DFT results

mBEEF predicts that La2Rh3Au (R-3m) has a cell volume per atom of 19.0 Å³ per atom.

HSE06 gives ordered HgSe0.25S0.75 (Amm2, #38) a cell volume per atom of 28.2 Å³ per atom.